Computed values

Compound  Space group  System  observed  Theory  Remark  Magnetization M [Bohr magnetons per atom]
ZnFeO2  C2/m  fixed FeNiO2 cell  -  LDA  -  0.00
MnCdSSe  Cm  biaxially strained by -1.5% in the (001) plane  -  PBEsol  -  1.25
Pd3Co5Si2Ge2  Pmm2  P = 3 GPa  -  PBE  -  0.14
Al2PtTi  Fm-3m  fixed TiNiAl2 cell  -  PBEsol  -  0.53
Al2IrTi  I4/mmm  -  -  WC  -  0.33
Bh CoPt  P-6m2  at 4 GPa  CoPt (tetragonal, P4/mmm) at ambient pressure: saturation moment per atom 1.18 μB (low temperature)  LDA  -  1.08
Zn3Eu2Ge  Pmc2_1  -  -  PBE+U  -  2.39
TaCrTe4  P2/m  ferromagnetic (001) planes stacked antiferromagnetically  -  vdW-DF-cx  -  0.00
Co2PtCu4  R3m  -3.6% biaxial strain in the (0001) plane  -  PBE  -  0.46
cubic VCaO3  Pm-3m  P = 9 GPa  -  PBE  doubtful  0.07
VGe3  Pm-3n  uniaxial [111] strain of +2.4%, laterally clamped  -  LDA  -  0.41
AgCuCo2Nb2  Pmma  -  -  WC  -  0.20
ZrFe2BaO6  P4/mmm  -  -  PBEsol  doubtful  0.41
Ni6PtFe  Fm-3m  -  -  LDA  -  0.85
NiCo2Fe3  P4/mmm  biaxially strained by +3% in the (001) plane  -  r2SCAN  -  2.24
TaVO4  Cmmm  on the lattice of TaNbO4  -  PBEsol  -  0.30